Simulation summary

compound & symmetry & lab value & method & remark & result \\
\hline
rhombohedral Ba4N2FCl & R-3m & - & HSE06 hybrid DFT & - & V/N 25.3 A^3/atom \\
orthorhombic Pb6S2Te3Se & Amm2 & - & optB86b-vdW & doubtful: the cell and its end members may not have kept one structure & E_mix (ref. Pb3SSe2 and Pb3STe2, both I4/mmm) 11.94 meV per atom \\
cubic AlNbO4 & F-43m & - & DFT-LDA & - & lowest optical-branch frequency at the BZ center (negative for an imaginary mode) -36.63 1/cm \\
monoclinic Sc2AlN3 & C2/m & - & WC & doubtful: the gap is so narrow that the bands may be inverted & hole effective mass m_h* harmonically averaged over directions 0.408 m_0 \\
monoclinic Hf2ZrTi3Al6 & C2/m & - & WC & - & DOS within ~0.4 eV of E_F 0.821 states/eV per atom \\
CrN & P-6m2 & CrN (Fm-3m): Young's modulus 400 GPa (298 K) & r2SCAN meta-GGA & - & DOS within ~0.2 eV of E_F 0.691 states/eV per atom; average electron speed at the Fermi level 3.368 10⁵ m/s; modulus of rigidity (Hill average) 248.4 GPa; VRH-averaged elastic modulus E 615.6 GPa; c11 724.8 GPa; c12 189.0 GPa \\
tetragonal Mg3GeSe4 & I-42m & - & SevenNet-0 (machine-learned potential) & - & V/N 28.3 A^3/atom \\
tetragonal BaCo2Ge2 & I4/mmm & - & BLYP & - & lowest optical-branch frequency at the BZ center (negative for an imaginary mode) 91.37 1/cm \\